First-principles data

Compound	Case	Functional	Remark	Sliding energy measured from the AbbA BccB registry [meV per unit cell]	Interlayer gap Δz between the interfacial atomic planes [Å]	Change in electrostatic potential from the bottom vacuum to the top vacuum [mV]
bilayer of GaSe-type In2SeTe (Se-In-In-Te from the bottom) midway between AbbA BccB and AbbA CaaC stacking	registry given bottom first, anions in caps	r2SCAN+rVV10	not checked against measurements	21.96	3.395	524.3